PBE0 gives Al4PAs2Sb (Pm) (remark: doubtful: it includes the strain energy of another functional's geometry) an E − E(Pmm2 ordering) of 5.327 meV per atom.

optB88-vdW gives a free-standing 2D crystal of gallium telluride (GaTe) a conduction band minimum below the vacuum level of 4.06 eV.

MACE-MPA-0 (machine-learned potential) gives tetragonal WSiC2 (I-42d) ((001)-plane biaxial strain: +2%) a volume of 11.8 Å³ per atom.

PBE+D3 gives orthorhombic Mg4ZnO5 (Immm) (fixed Mg4CdO5 cell) a hole effective mass (harmonic mean over directions) of 2.371 m_e.

PBE predicts that monoclinic Cu4SiCS6 (C2) has a volume of 18.4 Å³ per atom.

LDA predicts that BiTaC2 (P3m1) has a volume of 17.0 Å³ per atom.

PBE predicts that rhombohedral CoPd (R-3m) ((10-10)-plane biaxial strain: -1.5%) has a volume of 13.2 Å³ per atom.

PBEsol gives orthorhombic RuW2NbO8 (Cmmm) (external pressure of 9 GPa) a lattice parameter along the a axis of 6.803 angstrom, a b lattice parameter of 6.844 angstrom, a c of 5.518 angstrom, a density ρ of 8.914 g/cm3, an avg. NN distance r_NN of 1.952 angstrom and a min. Ru–1NN distance of 1.921 angstrom.

LDA predicts that monoclinic YScAl2N4 (P2/m) ((001)-plane biaxial strain: -0.5%) has a volume of 10.2 Å³ per atom.

WC gives monoclinic YInAl2N4 (Cm) an electron band mass of 0.20 m_e.

PBE predicts that monoclinic MgCdZn2Te4 (Cm) ((001)-plane biaxial strain: +2.25%) has a lattice parameter along the a axis of 15.24 angstrom, a b lattice parameter of 4.596 angstrom, a c of 7.697 angstrom, a density ρ of 4.884 g/cm3, an avg. NN distance r_NN of 2.735 angstrom and a min. Te–1NN distance of 2.688 angstrom.

GLLB-SC predicts that rhombohedral Pb2SnTiO6 (R3m) ((0001)-plane biaxial strain: +1%) has a theoretical min. direct gap of 4.135 eV.

PBE gives trigonal HfMo5CN5 (P3m1) ((11-20)-plane biaxial strain: -1.5%) a DOS within ~0.4 eV of E_F of 0.402 states/eV per atom.

PET-OMAD-S (machine-learned potential) gives Zr2Ni (I4/mcm) a lowest zone-centre optic mode frequency (negative when imaginary) of 98.65 cm^-1.

mBJ predicts that BiFeO3 (P4mm) (+0.8% biaxial strain in the (001) plane) has an electron band mass of 0.76 m_e.

PBEsol predicts that orthorhombic Ru5Pt (Pmmn) ((001)-plane biaxial strain: +1.5%) has a volume of 13.9 Å³ per atom.

rSCAN gives a free-standing 2D crystal of germanium selenide (GeSe) (remark: doubtful) an ionization potential of 5.96 eV.

PBE gives orthorhombic SrCaZr2O6 (Cmmm) an electron band mass of 0.55 m_e.

PBEsol gives Zn3SeTe2 (I-4m2) (+2.4% uniaxial strain along [001], other dimensions held) an avg. NN distance r_NN of 2.566 angstrom, a min. Zn–1NN distance of 2.505 angstrom and a distance from Zn to its farthest first-shell neighbor of 2.628 angstrom.

PBE gives trigonal W2MoO9 (P-3m1) (-1.6% strain applied along the [0001] axis) (remark: doubtful: the gap is so narrow that the bands may be inverted) an electron band mass of 0.21 m_e.

EAM (force field) gives tetragonal Fe2CoAl (P4/mmm) (remark: doubtful: it relaxed to a cell whose proportions differ from the given one's by over 8%; without LO-TO splitting) a top zone-centre optical mode of 297 cm^-1.

PBE predicts that monoclinic Al5PAs2Sb2 (Cm) (+1.2% strain applied along the [001] axis) has an energy difference ΔE with respect to the unstrained lattice of 1.243 meV per atom and a σ (uniaxial, tension positive) of 1.313 GPa.

PBEsol predicts that tetragonal K2SnBrClI4 (I4mm) has a volume of 37.5 Å³ per atom.

optB88-vdW gives trigonal AgInNF (P3m1) a DOS within ~0.2 eV of E_F of 0.494 states/eV per atom and a mean Fermi speed of 3.504 10⁵ m/s.